Simulation summary

[RPBE//r²SCAN+rVV10] α-cristobalite SiO2(101) with 4.9 single silanols per nm², reaction O-H* + BCl3 + NMe3 → O-BCl2* + NMe3·HCl (first ligand exchange), 1.63 nm² cell (remark: r2SCAN+rVV10 missed its lab check on barriers; a higher saddle may lie on the way; other bonds change too): activation energy from the adsorbed state = 0.59 eV, transition-state energy relative to the separated reactants = -0.02 eV, reverse energy barrier, maximum climb from a local minimum to a saddle point = 1.24 eV, overall energy barrier including desorption (largest rise from any state to a subsequent one) = 0.59 eV
[rev-vdW-DF2//r²SCAN+rVV10] Cl-covered Ge(001)-2×1, reaction Si2H6(g) + Cl* → SiH3* + SiH3Cl(g) (exchange with a surface group; the two bonds swap partners) at a surface Ge atom, 2.56 nm² cell (remark: not checked against measurements): activation energy from the adsorbed state = 1.82 eV, transition-state energy relative to the separated reactants = 1.61 eV, reverse activation barrier measured from the adsorbed final state = 2.37 eV, overall energy barrier including desorption (largest rise from any state to a later one) = 1.82 eV
[r²SCAN+rVV10] Si0.5Ge0.5(100)-(2×1), with one Cl on each dimer atom, etch step H(g) → H (on the site's own Si), with the surface's Si-Ge parted (the first reaction of H• near the Si-Ge back bond of (*Ge)(*GeCl)(*Si)SiCl), 1.22 nm² supercell (remark: this method missed its lab check on barriers; another bond may react more easily; one random arrangement of the alloy; semilocal DFT tends to lower or remove radicals' barriers; the saddle may be that of another motion): activation energy from the adsorbed state = 0.00 eV, transition-state energy relative to the separated reactants = -0.07 eV, activation energy of the reverse reaction = 1.30 eV, overall energy barrier (largest energy rise from any state to any later state) = 0.00 eV
[ωB97M-V//r²SCAN+rVV10] F/NH-terminated β-Si3N4(0001) (6.0 F/nm², 6.0 NH/nm²), ligand transfer F* + Si(CH3)3(NMe2) → NMe2* + SiF(CH3)3, which hands NMe2 to a top Si atom (originally bonded to 3 N and 1 F), 1.50 nm² supercell (remark: r2SCAN+rVV10 missed its lab check on barriers): activation energy from the adsorbed state = 2.11 eV, transition-state energy relative to the separated reactants = 1.55 eV, reverse reaction barrier with the products still adsorbed = 2.30 eV, overall barrier including desorption (largest rise from any state to a later one) = 2.11 eV
[RPBE//r²SCAN+rVV10] adsorbate-free α-Al2O3(1-102), etch step *AlCl2 + HCl(g) → *AlCl2-Cl + H (on 1 Cl) (HCl splitting its H-Cl bond; once the site has reacted with 2 HCl), cell area 1.22 nm² (remark: not checked against measurements; a lower path may exist): activation energy from the adsorbed state = 0.64 eV, transition-state energy relative to the separated reactants = 0.45 eV
[r²SCAN+rVV10] (110) surface of silicon with one H atop every top-layer Si atom, etch step OH(g) → OH (on the site's own Si and its neighbour Si), with the surface's Si-Si parted (the first reaction of OH• near the Si-Si back bond of (*Si)(*SiH)2Si(OH)), 1.25 nm² supercell (remark: this method missed its lab check on barriers; a barrierless path may exist; a lower path may exist; another bond may react more easily; semilocal DFT tends to lower or remove radicals' barriers): activation energy referenced to the starting configuration of the path = 0.13 eV, transition-state energy relative to the separated reactants = -1.94 eV, activation energy of the reverse reaction = 0.17 eV
[ωB97M-V//r²SCAN+rVV10] pristine (001) facet of anatase TiO2, etch step CHF3(g) → CF2 (near the surface, with no covalent bond to it) + F (on 1 Ti) + H (on 1 O), with the surface's Ti-O parted (CHF3 breaking its C-F bond), 1.28 nm² supercell (remark: not checked against measurements; a higher saddle may lie on the way; other bonds change too; the saddle covers only a later part of the step; the surface is metastable, as it has a lower form): activation energy from the adsorbed state = 0.80 eV, transition-state energy relative to the separated reactants = 0.18 eV, overall energy barrier (largest energy rise from any state to any later state) = 0.80 eV
[PBE0-D3(BJ) on r²SCAN+rVV10 geometries] GeS2 in the amorphous state, reaction S-S + NH3 → S-NH2 + H-S of one molecule with one S-S bond, at one 2.05 Å bond picked for a low transition state and for a low product, with the attacked S bonded to 1 S and 1 Ge, and the leaving S to 1 S and 1 Ge at an angle of 104° to the bond (remark: barely checked against measurements; a learned potential made the glass; other bonds change too; probably about 0.2 eV too low, to judge by coupled cluster on molecules; includes the molecule's move from another atom, where it may react more easily): transition-state energy above the molecule's lowest state beside the bond = 2.09 eV
[r²SCAN+rVV10] H-passivated Ge0.875Sn0.125(001)-2×1, except at the reaction site, pseudomorphic to Ge with −1.9% in-plane strain, reaction SiH2Cl2(g) → SiH2Cl* + Cl* (dissociative adsorption) at the two atoms of one dimer (bare Ge and bare Ge), 2.56 nm² supercell (remark: this method missed its lab check on barriers; one random arrangement of the alloy): activation energy from the adsorbed state = 0.47 eV, transition-state energy relative to the separated reactants = 0.02 eV, activation energy of the reverse reaction = 1.58 eV, overall activation energy, largest rise from any state to a later one = 0.47 eV
[rev-vdW-DF2//r²SCAN+rVV10] TiC(100) at zero adsorbate coverage, etch step CCl4(g) → CCl3 (on 2 Ti) + Cl (on 1 Ti), where the CCl3 is held only through its Cl, with no bond from its C to the surface (CCl4 breaking its C-Cl bond), 1.21 nm² supercell (remark: not checked against measurements): activation energy from the adsorbed state = 0.37 eV, transition-state energy relative to the separated reactants = -0.26 eV, activation energy of the reverse reaction = 0.04 eV, overall energy barrier (largest energy rise from any state to any later state) = 0.37 eV